First-principles data

ZnPd7 [Fm-3m] by GGA-PBEsol => Poisson's ratio (Hill average) 0.369, longitudinal speed of sound in a polycrystal 4.797 km/s, transverse speed of sound in a polycrystal 2.183 km/s, elastic Debye temperature 301.3 K
Ga2ZnS2Te2 [C2] by r2SCAN+D3(BJ)-ATM => static permittivity 10.4